Calculated properties

At the r2SCAN level, Cu2O (Cmcm) shows a gap slope with pressure of 1.1 meV/GPa, a calculated gap slope with log volume of -0.07 eV and a hydrostatic bulk modulus of 62.7 GPa. Measurements on Cu2O (Pn-3m) find a bulk modulus of 105 GPa.